First-principles data

crystal; space group; case; functional; remark; ionization potential [eV]
ordered GaTe₀.₅Se₀.₅; P3m1, trigonal; atomically thin sheet, layer count 1; r2SCAN+D3(BJ); doubtful; 5.7
BiSb₃Se₃Te₃; -; Se_Te⁰ center (site 3 of 3) in a sheet, 20 atoms per supercell; PBEsol; doubtful; 5.1